HSE run on Ba₃Ge₈Si₄O₂₇ (#5) finished: volume = 13 Å^3/atom
r²SCAN run on LiMg₅Ti₁₂O₃₀ (#38) finished: volume = 11 Å^3/atom